We ran r2SCAN+rVV10 with HSE06 band edges on Fm-3m lead selenide (110)/Fm-3m K<sub>2</sub>Pt(110) and found that its valence band step from K<sub>2</sub>Pt to PbSe is 1.27 eV and its conduction band step from K<sub>2</sub>Pt to PbSe is -0.240 eV.
We ran r2SCAN+rVV10 with HSE06 band edges on the zirconium triselenide/tungsten disulfide vdW heterojunction and found that its conduction band step from WS<sub>2</sub> to ZrSe<sub>3</sub> is -0.796 eV.
We ran r2SCAN+rVV10 with HSE06 band edges on Fm-3m Pt(111) on Pnma InSbS3(001) (remark: this method failed a lab check: a barrier's change between two metals on one substrate) and found that its φ<sub>Bn</sub> is 0.851 eV and its φ<sub>Bp</sub> is 1.30 eV.
We ran r2SCAN+rVV10 with HSE06 band edges on P-3m1 BaMg<sub>2</sub>As<sub>2</sub>(10-11)/I-42m Cu<sub>2</sub>CdSiTe<sub>4</sub>(001) and found that its valence band step from Cu<sub>2</sub>CdSiTe<sub>4</sub> to BaMg<sub>2</sub>As<sub>2</sub> is 0.233 eV and its conduction band step from Cu<sub>2</sub>CdSiTe<sub>4</sub> to BaMg<sub>2</sub>As<sub>2</sub> is 0.667 eV.
When Fm-3m holmium monosulfide (100) covered by Fm-3m lanthanum dihydride (111) is calculated with r2SCAN+rVV10, the W<sub>sep</sub> is 0.977 J m⁻², the minimum interfacial distance is 2.22 angstrom and the Φ(LaH<sub>2</sub>) − Φ(HoS) is 0.181 eV.
When I4<sub>1</sub>/amd SrCu<sub>2</sub>O<sub>2</sub>(100) covered by Pm-3m TmIn<sub>3</sub>(111) is calculated with r2SCAN+rVV10, the minimum interfacial distance is 2.09 angstrom and the dipole-induced potential shift at the interface is 1.45 eV.
When F-43m zinc telluride (110)/P2<sub>1</sub>/m hafnium trisulfide (001) is calculated with r2SCAN+rVV10 with HSE06 band edges, the valence band step from HfS<sub>3</sub> to ZnTe is 1.20 eV and the conduction band step from HfS<sub>3</sub> to ZnTe is 1.30 eV.
When P6<sub>3</sub>mc beryllium oxide (10-10)/Fm-3m calcium selenide (100) is calculated with r2SCAN+rVV10 with HSE06 band edges, the valence band step from CaSe to BeO is -2.97 eV and the conduction band step from CaSe to BeO is 3.77 eV.
When P4mm PbTiO3(100) on R-3m NaTmS2(10-14) is calculated with r2SCAN+rVV10, the W<sub>sep</sub> is 1.71 J m⁻², the minimum interfacial distance is 2.38 angstrom and the dipole-induced potential shift at the interface is -0.505 eV.
When BL TiTe<sub>3</sub> is calculated with r2SCAN+rVV10 (remark: this method failed a lab check: work of separation), the work of separation W<sub>sep</sub> is 0.406 J m⁻².
We ran r2SCAN+rVV10 on I4/mcm AgAuF4(100) on Fd-3m Si(100) and found that its W<sub>sep</sub> is 3.66 J m⁻², its minimum interfacial distance is 1.60 angstrom and its dipole-induced potential shift at the interface is 1.58 eV.
We ran r2SCAN+rVV10 with HSE06 band edges on I-42d silver aluminum selenide (101)/F-43m indium phosphide (110) and found that its valence band step from InP to AgAlSe<sub>2</sub> is -0.658 eV and its conduction band step from InP to AgAlSe<sub>2</sub> is 0.273 eV.
We ran r2SCAN+rVV10 on I-42d zinc germanium arsenide (101) covered by P6<sub>3</sub>/mmc Ru<sub>2</sub>B<sub>3</sub>(10-10) and found that its minimum interfacial distance is 2.03 angstrom and its dipole-induced potential shift at the interface is 0.655 eV.
We ran r2SCAN+rVV10 on I-42d copper indium diselenide (103) covered by P2<sub>1</sub>/c calcium titanium silicate (100) and found that its W<sub>sep</sub> is 0.584 J m⁻², its minimum interfacial distance is 2.15 angstrom and its dipole-induced potential shift at the interface is -1.08 eV.
When Pnnm FeSe2(101) on I-42m Cu2ZnSiTe4(001) is calculated with r2SCAN+rVV10, the W<sub>sep</sub> is 0.788 J m⁻², the minimum interfacial distance is 2.34 angstrom and the dipole-induced potential shift at the interface is 0.449 eV.
We ran a dielectric-dependent hybrid+SOC on the potassium niobate/lead metastannate interface grown on SrZrO<sub>3</sub>(001) and found that its valence band step from PbSnO<sub>3</sub> to KNbO<sub>3</sub> is -0.135 eV, its computed E<sub>g</sub>(KNbO<sub>3</sub>) is 2.67 eV and its computed E<sub>g</sub>(PbSnO<sub>3</sub>) is 3.03 eV.
We ran r2SCAN+rVV10 on Pbca zinc monoantimonide (010) covered by Fm-3m gold(100), coincidence cell 2 and found that its minimum interfacial distance is 2.50 angstrom and its dipole-induced potential shift at the interface is 0.590 eV.
We ran r2SCAN+rVV10 on R-3 MgPdF<sub>6</sub>(01-12) covered by R-3c tellurium trioxide (01-12) and found that its W<sub>sep</sub> is 2.24 J m⁻², its minimum interfacial distance is 1.92 angstrom and its dipole-induced potential shift at the interface is 0.296 eV.
We ran r2SCAN+rVV10 on BL HfNCl (remark: this method failed a lab check: normal stiffness) and found that its normal interface stiffness (K<sub>nn</sub>) is 49.9 GPa/nm.
We ran r2SCAN+rVV10 with HSE06 band edges on Fm-3m SrTe(100) on I222 Ag2BaSnSe4(001) and found that its valence band step from Ag<sub>2</sub>BaSnSe<sub>4</sub> to SrTe is -0.238 eV and its conduction band step from Ag<sub>2</sub>BaSnSe<sub>4</sub> to SrTe is 1.09 eV.
We ran r2SCAN+rVV10 on Tm<sub>10</sub>In<sub>3</sub>Bi<sub>3</sub> (No. 189) and found that its work of adhesion to Al(001) (r2SCAN+rVV10) is 1.93 J m⁻², its excess energy per unit area of the interface with aluminum (001) at the r²SCAN+rVV10 level is 0.50 J m⁻² and its wetting ratio W<sub>ad</sub>/2γ with Al(001) (r²SCAN+rVV10) is 0.788.
We ran r2SCAN+rVV10 on P-4m2 Ga2AsP(100) [zincblende (110)] on Fd-3m Si(110) and found that its W<sub>sep</sub> is 2.80 J m⁻², its minimum interfacial distance is 2.28 angstrom and its dipole-induced potential shift at the interface is -0.192 eV.
We ran r2SCAN+rVV10 on Cc Cu<sub>2</sub>SiS<sub>3</sub>(010) covered by Fm-3m PtIn<sub>2</sub>(110) (remark: this method failed a lab check: work of separation) and found that its W<sub>sep</sub> is 0.945 J m⁻².
We ran r2SCAN+rVV10 on R-3m yttrium oxyfluoride (0001) covered by F-43m zinc sulfide (111)A and found that its W<sub>sep</sub> is 0.689 J m⁻², its minimum interfacial distance is 2.16 angstrom and its dipole-induced potential shift at the interface is 0.554 eV.
We ran r2SCAN+rVV10 on Im-3m Nb(110) on P-3m1 BaMg2Sb2(0001), fit 2 and found that its minimum interfacial distance is 2.85 angstrom and its dipole-induced potential shift at the interface is 1.54 eV.
When Pd(111) on MgWO4(010) (wolframite structure) is calculated with r2SCAN+rVV10 (remark: this method failed a lab check: a work of adhesion's change between two substrates), the W<sub>sep</sub> is 0.860 J m⁻², the W<sub>ad</sub> (capped at 2γ_metal) is 0.861 J m⁻² and the contact angle is 123 deg.
When Fm-3m nickel disilicide (110) covered by Fd-3m HfW<sub>2</sub>(110) is calculated with r2SCAN+rVV10, the W<sub>sep</sub> is 4.36 J m⁻², the minimum interfacial distance is 2.48 angstrom and the Φ(HfW<sub>2</sub>) − Φ(NiSi<sub>2</sub>) is -0.549 eV.
When P-4m2 InGaSb<sub>2</sub>(100) [zincblende (110)]/Pm-3m lanthanum aluminate (110) is calculated with r2SCAN+rVV10 with HSE06 band edges, the valence band step from LaAlO<sub>3</sub> to InGaSb<sub>2</sub> is 3.24 eV and the conduction band step from LaAlO<sub>3</sub> to InGaSb<sub>2</sub> is -1.52 eV.
We ran r2SCAN+rVV10 with HSE06 band edges on R-3m strontium cyanamide (11-20)/C2/m gallium oxide (100), coincidence cell 2 and found that its valence band step from Ga<sub>2</sub>O<sub>3</sub> to SrCN<sub>2</sub> is 1.98 eV and its conduction band step from Ga<sub>2</sub>O<sub>3</sub> to SrCN<sub>2</sub> is 2.22 eV.
When Cmc2<sub>1</sub> barium zinc fluoride (010) covered by Pmc2<sub>1</sub> ScAlN<sub>2</sub>(010) [wurtzite (10-10)] is calculated with r2SCAN+rVV10, the W<sub>sep</sub> is 0.955 J m⁻², the minimum interfacial distance is 2.13 angstrom and the dipole-induced potential shift at the interface is 0.257 eV.
We ran r2SCAN+rVV10 on F-43m gallium arsenide (111)B covered by P-3m1 magnesium antimonide (0001), coincidence cell 2 and found that its W<sub>sep</sub> is 1.21 J m⁻², its minimum interfacial distance is 2.60 angstrom and its dipole-induced potential shift at the interface is -1.23 eV.
We ran r2SCAN+rVV10 with HSE06 band edges on F-43m gallium phosphide (110)/Ia-3 lanthanum oxide (110) and found that its valence band step from La<sub>2</sub>O<sub>3</sub> to GaP is 2.32 eV and its conduction band step from La<sub>2</sub>O<sub>3</sub> to GaP is -0.375 eV.